Simulation summary

1. Cd4ZnBeS6 in Cm: rSCAN (remark: doubtful: it includes the strain energy of another functional's geometry) energy relative to the composition-weighted average of BeCd2S3 and ZnCd2S3 in their Cmc21 forms 3.706 meV per atom